r²SCAN+rVV10 run on methylated a-SiO2 representing SiOCH, with surface densities of 2.8 nm⁻² for Si-CH3 and 1.4 nm⁻² for OH, reaction OH* + nPrCOOH → C4H7O2* + H2O (nPrCOOH = butanoic acid), A = 1.45 nm² per cell (remark: not checked against measurements; one patch of a glass that a learned potential made; the slab may have a lower form) finished: energy change of reaction from isolated reactants to adsorbed products = -0.45 eV, net reaction energy with reactants and products at infinite separation = -0.05 eV, desorption energy of the gaseous by-product = 0.40 eV
DFT (r2SCAN) run on InGaZnO4 (amorphous), O atom (bonded to 3 In and 1 Ga; 3.07 Å from the defect) at an O vacancy (charge 0; the missing O was bonded to 1 In, 2 Ga and 1 Zn; nearest metals Ga at 1.5 Å, Ga at 1.7 Å, Zn at 2.2 Å, In at 2.4 Å and Ga at 3.5 Å) (remark: such values missed their lab check; a learned potential made the glass) finished: ¹⁷O C_Q = 2.58 MHz, asymmetry parameter η of the electric field gradient tensor = 0.49
DD-PBE0 on HSE06 geometries run on diamond cubic elemental silicon, Ge_Si-Si_i complex, charge +1, spin 1/2, about Cs symmetry, nucleus: Si with 6 Si at 2.41 to 2.53 Å, part of the defect and with the most spin (remark: this charge is never the stable one) finished: net spin within the atom's Voronoi cell = 0.215 electrons
rev-vdW-DF2//r²SCAN+rVV10 run on amorphous HfO2 with 6.7 OH per nm², reaction O-[C3H9Si]* + Hf(NEtMe)4 → O-Hf(NEtMe)3* + [C3H9Si]NEtMe (Hf(NEtMe)4 = tetrakis(ethylmethylamido)hafnium) at a full inhibitor layer of (dimethylamino)trimethylsilane (bound by SiMe3(NMe2) + H* → SiC3H9* + C2H7N; 2.5 per nm²), less one molecule per cell,, 1.19 nm² cell (remark: not checked against measurements; crowded by its periodic images; one patch of a glass that a learned potential made; other bonds change too) finished: energy barrier with respect to the adsorbed state = 1.37 eV